DFT results

Task: estimate the r2SCAN+U result for Zn9Mn3P8O32 (No. 2).
Answer: volume per atom 12.6 Å3/atom

Q: What does r2SCAN give for Y2MoCrC3 (Cm)?
A: The heat of formation is -0.37 eV/atom.

Q: What does r2SCAN give for Pt4PdCa2Si3 (No. 115)?
A: The real relative permittivity (n² − k²) at 633 nm is -6.0 and the ε″(633 nm) is 17.

Q: What does r2SCAN+rVV10 give for GdI (No. 166)?
A: The closest Gd–I contact distance is 3.12 Å.

Task: estimate the r2SCAN+rVV10 shifted to the HSE06 gap result for USm6S12 (No. 148).
Answer: ordinary index n_o at 589 nm (E ⊥ c) 2.80 and refractive index n_c at 589 nm 2.73

Task: estimate the r2SCAN result for chantalite (CaAl2SiO8H4).
Answer: bulk modulus B 103 GPa

Task: estimate the r2SCAN+rVV10 shifted to the HSE06 gap result for Au2CsSbSe4 (No. 23).
Answer: calculated E_onset − E_g 0.51 eV, lowest photon energy with direct absorption coefficient α_dir ≥ 10 μm⁻¹ 2.38 eV, direct-transition absorption coefficient α(589 nm) 0.90 per μm and limiting efficiency of a 0.5-micrometre-thick solar cell based on the direct absorption spectrum 16.8 %

Q: What does r2SCAN give for Cr3HfGe2 (No. 194)?
A: The net magnetization is 0.33 μB/atom.

Task: estimate the r2SCAN result for ordered Sn0.75Ge0.25O2 (No. 71).
Answer: energy offset between the first and second valence bands 0.61 eV

Q: What does r2SCAN+rVV10 give for BaKHI2 (No. 129)?
A: The mean K Bader volume is 21.9 Å³, the mean Ba Bader volume is 28.0 Å³, the mean H Bader volume is 12.4 Å³ and the mean I Bader volume is 54.0 Å³.

Task: estimate the r2SCAN result for Ba8RhAg6 (R-3).
Answer: mean Ba Bader volume 35.0 Å³, mean Rh Bader volume 37.5 Å³ and mean Ag Bader volume 45.6 Å³

Q: What does r2SCAN give for ScY2 (No. 139)?
A: The ħω_p (intraband, unscreened) is 2.69 eV, the lowest bare plasma energy over all polarisations is 1.57 eV, the lowest plasmon energy is 12.46 eV, the −Re(ε)/Im(ε) at a wavelength of 633 nm is 0.03, the solar absorptance of an opaque sample is 48 % and the visible transmittance T_vis at a film thickness of 10 nm is 32 %.